Computed values

compound	symmetry	case	method	remark	result
TaN	P-6m2	free-standing 0.73 nm diameter [10-10] nanowire, 20 atoms per repeat, as Ta10N10	RPBE on rescaled r²SCAN geometries	not checked against measurements	E − E_bulk per atom at 0 K 1.037 eV/atom; (E − E_bulk)/A at 0 K (A the nominal surface area) 2.78 J/m2
amorphous In-Ga oxide (In:Ga = 3:1)	-	In atom (bonded to 6 O at 2.10 to 2.24 Å), defect-free, quenched sample 3	HSE06 on r²SCAN geometries	such values missed their lab check, which had only other elements; a learned potential made the glass; the sign means little, as η is near 1	nuclear quadrupole interaction constant C_Q(¹¹⁵In) 128 MHz
neutral K atom interacting with a neutral Ni atom in vacuum	-	lowest-energy state found, with respect to the isolated atoms	scalar-relativistic LDA	not checked against measurements	interaction energy ΔE_int at 0.5 Å 1006.0 eV; interaction energy ΔE_int at 0.6 Å 534.0 eV; interaction energy ΔE_int at 0.7 Å 289.3 eV; interaction energy ΔE_int at 0.8 Å 165.3 eV; interaction energy ΔE_int at 0.9 Å 98.99 eV; interaction energy ΔE_int at 1 Å 60.70 eV
P21/c ZrO2 with 6.25% of the cations replaced by Ce	-	epitaxially strained to the (111) plane of the polar phase at +2% biaxial strain, in its own lowest-energy orientation, single Zr30Ce2O64 SQS	DFT (r2SCAN)	not checked against measurements	mean static relative permittivity at constant strain 22.8; zero-frequency out-of-plane permittivity, strain-clamped, with long axis roughly 55° and twofold axis roughly 55° from the film normal and the normal in the obtuse monoclinic angle 23.6; orientationally averaged ε∞ 5.13; lowest principal static dielectric constant at constant strain 19.4; intermediate principal value of the clamped static dielectric tensor 24.1; maximum principal value of the clamped static dielectric tensor (constant strain) 25.0
oxygen interstitial (O_i) in amorphous In-Ga oxide with In:Ga = 1:1	-	site geometry at q = 0: peroxide, O(1)–Ga 1.92 Å, O(1)–In 2.27 Å, O(2)–Ga 1.91, 2.05 Å	HISS	a learned potential made the glass; not checked against measurements, and a related check on crystals missed; a single hole may be bound too weakly; one site in one model	effective correlation energy U_eff -0.92 eV
gaseous PFBr⁻	-	singlet, anion of: bromofluorophosphorus	ωB97X-D3(BJ)	-	ZPVE 0.077 eV
the gas-phase reaction HfCpCl3 + cyclo[CH2SiH2CH2SiH2] → Hf(CH2SiH2CH2SiH2(cyclo[CHCHCHCHCH]))Cl3	-	second reactant: a molecular model of a carbosilane ring of two Si; surface modeled: a low-k organosilicate	ωB97X-D3(BJ)	-	reacting Hf-C bond length in reactant 1 2.47 Å; Mayer bond order (MBO) of the reactive Hf–C bond in the first reactant 1.82; atomic charge of Hf in the first reactant from Hirshfeld population analysis 0.56 e; Si–C interatomic distance for the bond undergoing reaction in the second reactant 1.89 Å; Mayer bond order (MBO) of the reactive Si–C bond in the second reactant 1.03; second reactant's Hirshfeld charge on the reaction-site silicon atom 0.34 e
LiAl3	Pm-3m	chlorine interstitial defect (Cl_i)	PBEsol + defect scattering theory	not checked against measurements; a host atom left its site as it relaxed	specific residual resistivity (dilute limit) 10.5 μΩ cm per at.%